{"compound": "rutile TiO2", "system": "Os substituting for Ti, charge -1, spin 1/2, about C2h symmetry, nucleus: Ti with 6 O at 1.93 to 2.03 Å, 3.58 Å from the atom with the most spin, mean of 4 alike", "method": "r2SCAN on HSE06 geometries", "remark": "not checked against measurements", "quadrupole coupling constant eQV_zz/h for titanium-47 [MHz]": -19.1}
{"compound": "hafnon (HfSiO4)", "system": "Ti substituting for Hf, charge -2, spin 1, about Cs symmetry, nucleus: Ti with 8 O at 2.12 to 2.71 Å, part of the defect and with the most spin", "method": "r2SCAN on HSE06 geometries", "remark": "not checked against measurements", "quadrupole coupling constant eQV_zz/h for titanium-47 [MHz]": -40.8}
{"compound": "ordered Hf0.5Zr0.5O2", "space_group": "Pc", "system": "F–Ti complex (F_O–Ti_Hf), polar orthorhombic phase, Hf and Zr in alternate (001) planes, charge +2, spin 1/2, on the O site with 1 Hf and 2 Zr at a mean 2.11 Å, about C1 symmetry, nucleus: Ti with 6 O at 1.88 to 2.11 Å and 1 F at 2.44 Å, part of the defect, 2.1 Å from the atom with the most spin", "method": "PBEsol on HSE06 geometries", "remark": "not checked against measurements", "quadrupole coupling constant eQV_zz/h for titanium-47 [MHz]": 45.7}
{"compound": "m-ZrO2", "system": "F–Ti complex (F_O–Ti_Zr), charge 0, spin 1/2, on the O site with 3 Zr at a mean 2.09 Å, about C1 symmetry, nucleus: Ti with 6 O at 2.03 to 2.27 Å and 1 F at 2.14 Å, part of the defect and with the most spin", "method": "r2SCAN on HSE06 geometries", "remark": "not checked against measurements", "quadrupole coupling constant eQV_zz/h for titanium-47 [MHz]": 47.4}